Calculated properties

Crystal, Space group, Method, Formation enthalpy [eV per atom]
C28H32N2O4S4, P-1, r2SCAN+rVV10, -0.13
ordered Cs0.5Li0.5LaS2, Cmcm, r2SCAN+rVV10, -2.18
ThOI, R-3m, r2SCAN+rVV10, -2.74
yttrium gold arsenide Y2AuAs, Cmcm, r2SCAN meta-GGA, -1.33
zirconium cobalt germanide Zr3CoGe3, C2/m, r2SCAN meta-GGA, -0.78
Au3Cs8Br4F, R-3m, r2SCAN+rVV10, -1.42
intermetallic Ca2LaPt, Pnma, r2SCAN meta-GGA, -0.63
NiPdCu2, Pmmn, r2SCAN meta-GGA, 0.01
intermetallic Y2Ga2Al, C2/m, r2SCAN meta-GGA, -0.70
TiMnFeAl, F-43m, r2SCAN meta-GGA, -0.31
La6Al2Ge, P-62m, r2SCAN meta-GGA, -0.43
CsKCo2Br6, C2/c, r2SCAN+U+rVV10, -1.19
C20H34N2NiO4P2S4, P-1, r2SCAN+rVV10, -0.28
cubic Laves phase Al2Lu, -, r2SCAN meta-GGA, -0.54
ZrPdPtZn, F-43m, r2SCAN meta-GGA, -0.82
Ni4Cu7Zn, P-1, r2SCAN meta-GGA, 0.00